Simulation summary

crystal; symmetry; case; functional; remark; result
N-for-O substitution with H introduced near the bixbyite In₂O₃(001)/amorphous Al₂O₃ heterointerface; -; 7.2 Å deep in bixbyite-phase In₂O₃, relative to interface 1; TASK; "one site in one model; a metastable level in HSE06; the passivant doesn't stay bonded at the defect; an unsure charge correction; the same calculation in HSE06 missed its lab check"; E_V-referenced ε(+4/+3) of bixbyite In₂O₃ 0.78 eV
substitutional B atom in the top layer of Ti(0001); -; -; BEEF-vdW on rescaled rev-vdW-DF2 geometries; "the same calculation in rev-vdW-DF2 missed its lab check on pure metals; magnetic, but relaxed without spin"; "B-on-Ti defect formation energy E_f (chemical potentials: gas-phase BH₃ − 3/2 H₂ for B, elemental solid for Ti) -0.88 eV; energy of the impurity at this site relative to the same kind of site 4.5 Å deep (negative means more stable here) -0.54 eV"
Al substituting for Sc at the Σ5 (210)[001] symmetric tilt grain boundary in L12 Al3Sc; -; 2.68 solute atoms per nm²; r²SCAN; -; "minimum Al-Al distance 2.58 Å; minimum Al-Sc internuclear distance 2.92 Å; extra boundary-normal displacement of the grains compared with the clean boundary (positive = expansion) -0.01 Å"
Ge (Fd-3m) substitutionally doped with 1.4×10²¹ cm⁻³ As (3.12 at.%); -; periodic charge-neutral doping, pristine r2SCAN lattice constants, SOC not included, using the L-valley conduction band edge; TASK on r2SCAN geometries; "not checked against measurements; the sampled k-points may miss some valleys"; Fermi level position above the CBM (pristine host, same electron density, compensating jellium) 0.553 eV
amorphous oxide with a metal composition of In:Ga:Zn = 2:1:1; -; "O atom (neighbours Ga at 1.83 Å (which has 4 O), Zn at 1.92 Å (4 O), Zn at 1.98 Å (3 O); 2.83 Å from the defect) at interstitial H (charge -1; as H on metal; nearest metals Zn at 1.6 Å, In at 2.0 Å, In at 2.4 Å, Zn at 2.8 Å and Ga at 3.7 Å)"; HSE06 on r2SCAN geometries; "such values missed their lab check; a learned potential made the glass; usually not the lowest form at this charge; includes a lasting rearrangement of the glass"; "nuclear quadrupole coupling constant C_Q of ¹⁷O 5.76 MHz; asymmetry parameter η of the electric field gradient tensor 0.74"
monoclinic ZrO₂; -; O vacancy (VO), minimum-energy configuration at every charge state; DD-r2SCAN; not checked against measurements; "P_min (q = 0), lowest principal value of the elastic dipole tensor P_ij (P > 0 for expansion) -2.3 eV; middle principal value of the elastic dipole tensor P_ij at q = 0 (positive = expands the crystal) -0.3 eV; maximum eigenvalue of the elastic dipole tensor P_ij for q = 0 (positive = expansive) -0.1 eV"
NH₂/NH-terminated amorphous Si₃N₄ (4.3 NH₂/nm², 4.3 NH/nm²); -; "reaction N-H* + Ru(EtCp)(dmpd) → N-Ru(dmpd)* + EtCpH (Ru(EtCp)(dmpd) = (2,4-dimethylpentadienyl)(ethylcyclopentadienyl)ruthenium) at a full inhibitor layer of butanal (bound by butanal → C4H8O*; 0.9 per nm²), 1.16 nm² slab cell, gas phase at 10 Pa"; transition-state theory on optB88-vdW//r2SCAN+rVV10; "not checked against measurements; crowded by its periodic images; its edge-sharing tetrahedra may be unusually reactive; one patch of a glass that a learned potential made; the product can fall back, so it assumes a further step that takes 1 s; the slab has a lower form; with estimated vibrations"; "log10 of the net rate per site in s⁻¹ at 150 °C, for this reaction in the absence of competing ones -15.7; log10 of the net rate per site in s⁻¹ at 250 °C, for this reaction in the absence of competing ones -14.9; log10 of the net rate per site in s⁻¹ at 350 °C, for this reaction in the absence of competing ones -12.6"
OH-terminated amorphous Ta₂O₅ (4.7 OH nm⁻²); -; "MoCl5 adsorbed on a full inhibitor layer of butanethiol (bound by BuSH + OH* → C4H9S* + H2O; 3.1 per nm²), 1.27 nm² slab cell, gas phase at 10 Pa"; transition-state theory on rev-vdW-DF2//r2SCAN+rVV10; "not checked against measurements; one patch of a glass that a learned potential made; other bonds change too; the slab has a lower form; with estimated vibrations"; common logarithm of the fraction of sites occupied by the intact molecule at equilibrium at 400 °C, disregarding reactions -4.6
amorphous In-Ga-Zn oxide (In:Ga:Zn = 4:2:3); -; "O atom (neighbours In at 2.07 Å (which has 4 O), In at 2.08 Å (5 O), In at 2.10 Å (6 O); 3.32 Å from the defect) at an O vacancy (charge +1; the missing O was bonded to 3 In; nearest metals In at 2.1 Å, In at 2.1 Å, In at 2.5 Å, Zn at 2.9 Å and In at 3.3 Å)"; r²SCAN; "a learned potential made the glass; it may ionize in a larger cell; this form is never the stable one in HSE06"; "s-orbital spin population in the atom's PAW sphere 0.007 electrons; p-orbital spin population in the atom's PAW sphere 0.050 electrons"
bixbyite In2O3; Ia-3; Nb on In's site, C2-symmetric In site, charge +2, no free-carrier scattering; PBEsol (partly with r2SCAN force constants) + T-matrix and Boltzmann transport; "the same calculation in r2SCAN missed its lab check on dopants that give free carriers; the defect's scattering is probably a little low"; "lattice heat conductivity for 1 × 10¹⁷ defects per cubic centimetre at 300 K 12.8 W m⁻¹ K⁻¹; phononic thermal conductivity at 300 K with 1 × 10¹⁸ defects per cubic centimeter 12.8 W m⁻¹ K⁻¹; phononic thermal conductivity at 300 K with 1 × 10¹⁹ defects per cubic centimetre 12.7 W m⁻¹ K⁻¹; κ_latt(300 K) at a defect concentration of 1×10²⁰ cm⁻³ 11.7 W m⁻¹ K⁻¹; κ_L at 300 K with 1 × 10²¹ defects/cm³ 8.20 W m⁻¹ K⁻¹"
H* on Si-terminated tetragonal WSi₂(112); -; -; rev-vdW-DF2; -; minimum adsorbate–surface H–Si distance 1.51 Å
bare Ir(111); -; "surface Ir atom (bonded to 9 Ir, and to C of the adsorbate; 0.1 Å above the adsorbate-free surface's top heavy atom; one of 4 alike) beside intact adsorbed hexafluorobutadiene, coverage 0.98 per nm²"; r2SCAN+rVV10; -; "shortest Ir-Ir bond distance 2.70 Å; d_max(Ir–Ir) 2.75 Å; Ir(surface)-C(adsorbate) bond distance 2.07 Å"
Mo2N; I41/amd; free-standing 0.75 nm thick (101) film, 12 atomic layers, both faces Mo-terminated and cut 0.94 Å above the next Mo/N layer, 300 K, current along [1-1-1]; RPBE on rescaled r2SCAN geometries; not checked against measurements; "width-normalized ballistic conductance 5.39 G₀/nm; area-normalized ballistic conductance 0.553 ×10¹⁵ S/m²; ballistic conductance per unit area relative to bulk 0.619; σ/σ_bulk (same constant τ) 0.364"
gas-phase reaction YCp3 + HF → YCp2F + CpH; -; -; transition-state theory on ωB97M-V//PBE0-D3(BJ); "not checked against measurements; the reactants first form a complex; the barrier from the reactants' complex may be much higher"; "log10 of the pseudo-first-order rate constant in s⁻¹ at 100 Pa of co-reactant and 200 °C 6.2; log10 of the pseudo-first-order rate constant in s⁻¹ at 100 Pa of co-reactant and 300 °C 5.7; log10 of the pseudo-first-order rate constant in s⁻¹ at 100 Pa of co-reactant and 400 °C 5.3"
monoclinic Ga₂O₃; -; complex formed by C at the O position and F at the O position (CO–FO), charge state 0, total spin 1/2, O sites with CN = 3 (avg. O–Ga 1.91 Å) and CN = 3 (avg. 1.87 Å), point group ≈ C1; r2SCAN on HSE06 geometries; this charge is never the stable one; "total spin population on the C atoms 0.82 electrons; total spin population on the F atoms 0.00 electrons; total spin population on the Ga atoms 0.02 electrons; total spin population on the O atoms 0.15 electrons"
Si-terminated TaSi₂(101̄2) with an adlayer of CH; -; cell cross-section 1.53 nm^2; rev-vdW-DF2; the surface itself rearranges; "Φ(θ = 7.9 nm⁻²) 4.08 eV; Bader net charge per adsorbed species (mean) at 7.9/nm² -1.59 e; Φ(θ = 9.8 nm⁻²) 4.03 eV; Bader net charge per adsorbed species (mean) at 9.8/nm² -1.66 e; Φ(θ = 10.5 nm⁻²) 4.08 eV; Bader net charge per adsorbed species (mean) at 10.5/nm² -1.69 e"
Me2S2 adsorbed on bare Cu(111); -; coverage 1.14 per nm², reacted: split into 2 × CH3S (on Cu), 1 S-S bond opened; r2SCAN+rVV10; "this method missed its lab check; other products may be lower"; E_ads for reactive adsorption from the gas phase (negative if exothermic) -2.72 eV
extra Al atom in amorphous SiOₓ with x = 1.5; -; +2 charge state, Fermi level at the middle of the gap, averaged over supercells using the most stable site in each; r2SCAN+rVV10 on r2SCAN geometries; "not checked against measurements; the glass is a bond-switching model; charge or spin leaves the guest in some cells"; "solution energy relative to bulk Al 3.57 eV; solution energy (atomic Al reference) -0.17 eV"
gas-phase reaction SnCl4(PMe3) → SnCl4 + PMe3; -; -; ωB97M(2)//PBE0-D3(BJ); not checked against measurements; BDE_298 79.3 kJ/mol
one added water molecule (whole or as two hydroxyls) in amorphous In-Zn oxide (In:Zn = 1:3); -; charge 0, as two hydroxyls, with O bonded to Zn at 2.01 Å, Zn at 2.04 Å, Zn at 2.06 Å, and O bonded to Zn at 2.04 Å, Zn at 2.08 Å, Zn at 2.09 Å; r²SCAN; a learned potential made the glass; "highest harmonic vibrational frequency of the defect atoms (host fixed) 2888 cm^-1; avg. Bader charge per atom of that O -1.30 e"
α-Al₂O₃(0001) (hydroxylated, bridging OH: 15.3 nm⁻²); -; "band of the O-H stretch of hydrogen-bonded OH bonded to two Al (the 4th highest in wavenumber of 4 such; one mode per cell) at the reacting site before the step O-H* + O-MoF5* → (O)2MoF4* + HF (earlier: MoF6 binds at O-H and loses F as HF), supercell cross-section 1.4 nm²"; GGA-PBEsol; -; bond length averaged over the stretching bonds 0.988 Å
CoAl(110)/wz-GaN(0001)/CoAl(110) stack in short circuit; -; 8 cation layers thick, CsCl-type CoAl strained to match the film, single domain with abrupt interfaces, layers numbered along the polarization direction; r2SCAN+rVV10; not checked against measurements; "g(E_F) for cation layer 7 0.013 per eV per cation; g(E_F) for cation layer 8 0.057 per eV per cation"
HfO₂ with the tetragonal P42/nmc structure; -; in-plane cell vectors of the polar phase's (111) plane scaled by +1% biaxial strain, own orientation of lowest energy; r2SCAN+rVV10; -; "crystallographic density 10.521 g cm⁻³; effective polar vibrational mode frequency 119 cm^-1"
GeSi₃; P4̄m2, #115; Ta at the Ge position (TaGe), chemically ordered alloy; r2SCAN with HSE06 band edges; "spin-orbit coupling matters here, and is left out; less sure for a partly filled d or f shell; this method missed its lab check"; "donor level (+1/0) above E_v 0.25 eV; donor level (+1/0) below E_c 0.68 eV; acceptor level (0/−1) above E_v 0.65 eV; acceptor level (0/−1) below E_c 0.27 eV"